Computed values

We ran r2SCAN on HSE06 geometries on the Be–vacancy complex (Be_B–V_N) in hexagonal BN (lattice parameters fixed at measured values, defect charge +1, total spin 1/2, approximate point group Cs) (remark: this charge is never the stable one) and found that its net spin on all the B atoms is 0.79 electrons, its net spin on all the Be atoms is 0.05 electrons and its net spin on all the N atoms is 0.16 electrons.